Calculated properties

Within r2SCAN+rVV10, NaCd₂AlTe₄ in Pmn2₁ is found to have a lowest optical vibration at Γ of 26 cm⁻¹ and a top vibration frequency of 328 cm⁻¹.

The (0001) surface of BaNi3Ge2 in P63/mmc (no spin) was studied in r2SCAN meta-GGA, where its work function equals 2.15 eV.